Simulation summary

According to r²SCAN, shandite-type Rh3Tl2S2 has a plasma energy ħω_p (r2SCAN) of 2.98 eV, a r2SCAN resistivity of a square wire of width 8 nm at 300 K of 92.9 μΩ·cm, a phonon-limited resistivity at 77 K from the Ziman formula (r2SCAN) of 17.75 μΩ·cm, a phonon-limited (1/ρ)(dρ/dT) at T = 300 K from r2SCAN of 0.35 % per K, a τ_Drude(300 K) of 6.0 fs and a maximum-to-minimum directional resistivity ratio from the r²SCAN functional of 1.36.

According to r2SCAN+rVV10, tetragonal Cs1 Cu1 F4 [P4/mmm] has a volume per atom of 15.4 Å³/atom.

According to the Bethe-Salpeter equation for an X-ray absorption spectrum (on r2SCAN's bands), (HF)3(NF3) [P21] has a X-ray absorption cross section at the first maximum of the nitrogen K edge from the Bethe–Salpeter equation of 25.293 Mb.

According to r2SCAN+rVV10, tetragonal Hg1 Nb2 Ti2 [I4/mmm] has a volume per atom of 17.7 Å³/atom.

According to r2SCAN+rVV10, rhombohedral Bi1 Cs1 O8 S2 [R-3] has a mass density of 4.57 g cm⁻³, an energy above the convex hull of competing phases of -18 meV atom⁻¹ and a cohesive energy (E_coh) of 4.40 eV/atom.

According to r2SCAN+rVV10, NaAl5Ge [P4/nmm] has an E_f of -0.07 eV/atom.

According to a fit to the RPA's screening (on r2SCAN's bands), MgIn2Se4 [Imma] has a range-separation parameter μ of 1.20 Å⁻¹.

According to r2SCAN+D4, LiGa(CN)4 [P-43m] has a calculated bandgap of 6.75 eV.

According to r²SCAN, Sr3Ta2O8 [Pm] has a high-frequency dielectric constant of 3.70, a lowest zone-centre optical mode frequency of 43 1/cm, a wavenumber of the highest vibrational mode at the Brillouin zone center with TO–LO splitting of 851 1/cm and an average frequency of the IR-active modes of 80 1/cm.

At the strained cells' levels (r2SCAN, without spin-orbit coupling) level, orthorhombic Al1 Cu1 S1 Se1 [I2_12_12_1] (temperature: 300, bands: hse06, carriers: holes, doping: 19) shows a hole deformation potential of 0.6 eV.

At the r2SCAN+rVV10 level, Zr4P3Te2 [R-3m] shows a magnetic moment of 0.00 μB per atom.

According to a learned potential, on a structure that the potential relaxed and DFT didn't, orthorhombic B4 Tc1 Ti2 [Imm2] has an equilibrium volume V0 from ML force field relaxation only (no DFT relaxation) of 9.24 Å³/atom, a ΔEf with both energy and relaxation from an ML potential instead of DFT of -0.864 eV/atom and a machine-learned force field energy above the hull of competing phases (MLFF-optimised geometry, not optimised by DFT) of 41 meV atom⁻¹.

At the Boltzmann equation in PET-MAD, on a structure that the potential relaxed and DFT didn't level, orthorhombic Cd1 Hf1 O3 [Pnma] (temperature: 300) shows an average κL at 300 K (MLIP, BTE) of 4.10 W/m-K, a lattice thermal conductivity (LTC) along the highest-LTC direction, MLFF-based BTE, 300 K of 4.72 W/m-K, a lowest directional lattice thermal conductivity at 300 K from the Boltzmann transport equation with a machine-learning interatomic potential of 3.57 W/m-K, a ratio of largest to smallest principal lattice thermal conductivity at 300 K from the phonon Boltzmann equation with a machine-learnt potential of 1.32, an average lattice thermal conductivity without isotope scattering at 300 K from the Boltzmann transport equation with a machine-learned interatomic potential of 4.12 W/m-K and a mean relative phonon linewidth at 300 K (BTE, machine-learning potential) of 2.8 %.

At the r2SCAN+rVV10 level, hexagonal B1 Li3 O3 [P6_3/m] shows a mass density of 1.81 g cm⁻³, an energy above the convex hull of competing phases of 27 meV atom⁻¹ and a cohesive energy (E_coh) of 5.23 eV/atom.

According to r²SCAN, tetragonal Au2 Ca1 Pd4 Y1 [P4/mmm] has an E_f of -0.78 eV/atom.

At the r2SCAN+rVV10, from the Fermi surface level, rhombohedral Al6 H4 Li5 [R-3m] shows an average plasma frequency of 5.67 eV.